Simulation summary

[ωB97M-V/SMD//B3LYP-D4] cleavage of the Ge–O bond in GeH3-OH by aqueous HF, plus 3 explicit H2O, etchant conc. 1 M, proceeding associatively (remark: this method missed its lab check; no saddle was found, so a constrained structure stands in for it): relative Gibbs energy of TS3 (Ge-O scission, 25 °C, separated reactants = 0) = 11.4 kJ mol⁻¹
[LC-ωPBE-D3(BJ)/SMD//B3LYP-D4] F⁻-induced Si–N bond scission in Si(OH)3-NH2 (a cluster representing silicon nitride) in water, 1 further explicit water, etchant at 1 mol/L, associative path (remark: this method missed its lab check; in ωB97M-V/SMD it lies below a neighboring minimum, so is no barrier from that side; with so few waters the separated reactants lie too high, so the etchant seems too reactive): Gibbs free energy of TS3 (H transfer) relative to the separated reactants at 25 °C = 8.4 kJ mol⁻¹